The (100) surface of ThOSe (#129) (thickness t = 10.0 Å) was studied in DFT (r2SCAN), where its average nearest-neighbor distance equals 2.563 Å, its film thickness t from the outermost nuclear positions equals 8.249 Å and its shortest interatomic contact equals 2.254 Å.
Within DFT-PBEsol, the (110) surface of rutile SnO2 (P42/mnm) (10.1 Å film) is found to have an average nearest-neighbor distance of 2.028 Å, a film thickness t from the outermost nuclear positions of 9.394 Å and a shortest interatomic contact of 1.994 Å.
The (010) surface of SnGe₂N₄ (#11) (thickness t = 4.8 Å) was studied in DFT-PBE, where its average nearest-neighbor distance equals 1.858 Å, its film thickness t from the outermost nuclear positions equals 3.960 Å and its shortest interatomic contact equals 1.762 Å.
The (112̄0) surface of alpha-GaLiO₂ (thickness t = 7.3 Å) was studied in DFT-PBEsol, where its average nearest-neighbor distance equals 1.931 Å, its film thickness t from the outermost nuclear positions equals 5.818 Å and its shortest interatomic contact equals 1.831 Å.
The (001) surface of rutile GeO2 (P42/mnm) (4.3 Å film) was studied in DFT (r2SCAN), where its average nearest-neighbor distance equals 1.777 Å, its film thickness t from the outermost nuclear positions equals 3.172 Å and its shortest interatomic contact equals 1.758 Å.
The (112̄0) surface of Ga₄InP₃As₂ (#160) (thickness t = 6.0 Å) was studied in DFT-PBE, where its average nearest-neighbor distance equals 2.417 Å, its film thickness t from the outermost nuclear positions equals 4.952 Å and its shortest interatomic contact equals 2.349 Å.
An atomically thin sheet of MoSeTe (#156) (2 layers thick) was studied in rev-vdW-DF2, where its average nearest-neighbor distance equals 2.610 Å, its separation of the outermost nuclei along the surface normal equals 10.11 Å and its mean interlayer distance equals 6.537 Å.
Within DFT-PBE, the (110) surface of α-InCuSe₂ (thickness t = 6.2 Å) is found to have an average nearest-neighbor distance of 2.435 Å, a film thickness t from the outermost nuclear positions of 4.570 Å and a shortest interatomic contact of 2.357 Å.